First-principles data

- AgAuPd (space group Cmmm, no. 65), (511) slab: r²SCAN specific surface energy 1.3 J/m2
- MgN$_6$Zr$_4$ (space group C2/m, no. 12), (111) slab: PBEsol specific surface energy 1.5 J/m2
- NbN (niobium nitride) (space group R$\bar{3}$m, no. 166), (10$\bar{1}$1) slab: PBEsol specific surface energy 2.4 J/m2
- PbBi6O12 (space group P1), (1-10) surface: r²SCAN specific surface energy 0.3 J/m2